RhNi3Si2 (Pmc21), (010) surface, 13.8 Å film; optPBE-vdW (remark: doubtful: it includes the strain energy of another functional's geometry); specific surface energy 2.12 J/m^2
HgSSn(11-20) slab (P3m1), film thickness 5.9 Å; DFT-HSE06; theoretical direct gap Eg,dir 1.794 eV